First-principles data

Crystal, Space group, Method, Width of the hyperbolic energy window [eV], C*, Lightness in CIE L*a*b* colour space, a*, b*, Minimum plasma energy over polarizations [eV]
monoclinic Mg2 Rh1 Sr2, #11, r2SCAN, 0.00, 5, 80, -2, 4, 2.60
cubic NbC, -, r2SCAN, 0.00, 10, 71, 1, 10, 7.66
TiPd8, I4/mmm, r2SCAN, 0.00, 2, 85, 0.00, -2, 4.83
rhombohedral Mg2 Pd2 Sn1, #166, r2SCAN, 0.00, 3, 71, 3, -1, 5.68
CaLuNi2Ge4, Amm2, r2SCAN, 0.00, 2, 72, -1, 2, 3.62
tetragonal Hf1 Se1 Si1, #129, r2SCAN+rVV10, 0.00, 3, 69, -2, -1, 1.48
cubic C3 Nb4, #221, r2SCAN, 0.00, 5, 74, 0.00, -5, 4.28
cubic Ca1 Pt1, #221, r2SCAN, 0.00, 7, 87, 2, 7, 4.16